Computed values

compound & space group & method & result \\
\hline
monoclinic NiC2N2S2 & #12 & r²SCAN+rVV10 & average S nearest-neighbor distance 1.637 Å \\
monoclinic Ag4C4N4TeS3 & #6 & DFT-r2SCAN & average S nearest-neighbor distance 1.646 Å; average Te nearest-neighbor distance 2.026 Å \\
BiSb3Te3S3 & Pm & DFT-PBEsol & average S nearest-neighbor distance 2.600 Å; average Te nearest-neighbor distance 2.924 Å \\
monoclinic As4O2SeS3 & #8 & HSE06+D3 & average S nearest-neighbor distance 2.266 Å; average Se nearest-neighbor distance 2.364 Å \\
monoclinic AgGaP2S6 & #5 & HSE06+D3 & average S nearest-neighbor distance 2.022 Å \\